Simulation summary

LiAg₃ZrSe₄ in #215
functional: HSE06
enthalpy of formation: -0.8 eV atom⁻¹

Cs3Ga3SbAs2H3 in R3
functional: PBEsol
enthalpy of formation: -0.4 eV atom⁻¹

ordered GaAs₀.₆Sb₀.₄ in #160
functional: AM05
remark: doubtful: it includes the strain energy of another functional's geometry
enthalpy of formation: -0.2 eV atom⁻¹

CaGaIn5 in P4/mmm
functional: PBEsol
enthalpy of formation: -0.2 eV atom⁻¹

CsRbCaH₄ in #107
functional: PBEsol+D3(BJ)
enthalpy of formation: -0.4 eV atom⁻¹

PbGeSi₂O₈ in #71
functional: r2SCAN
enthalpy of formation: -2.0 eV atom⁻¹

HfBi₂ in #129
functional: HSE06
enthalpy of formation: -0.1 eV atom⁻¹

CaMgAgLa in #216
functional: HSE06
enthalpy of formation: -0.2 eV atom⁻¹

MgLa2SnO6 in R-3
functional: OFR2
enthalpy of formation: -2.9 eV atom⁻¹

YCuOSe in P4/nmm
functional: MACE-MPA-0 (machine-learned potential)
enthalpy of formation: -2.0 eV atom⁻¹

ordered Cd₀.₁₂₅Hg₀.₃₇₅Zn₀.₅Te in #156
functional: PET-OMat-S+D3(BJ) (machine-learned potential)
enthalpy of formation: -0.2 eV atom⁻¹

Cr₅NiPt₂N₂ in #139
functional: rev-vdW-DF2
remark: doubtful: it includes the strain energy of another functional's geometry
enthalpy of formation: -0.3 eV atom⁻¹

Pb3GeSn2 in P3m1
functional: r2SCAN
enthalpy of formation: 0.2 eV atom⁻¹

In₂Al₄Sb₃As₃ in #156
functional: HSE06
enthalpy of formation: -0.3 eV atom⁻¹

CrAu₃ in #221
functional: OFR2
remark: not the ground state
enthalpy of formation: 0.0 eV atom⁻¹

Nb2Mn in I4/mcm
functional: HSE06
enthalpy of formation: 0.4 eV atom⁻¹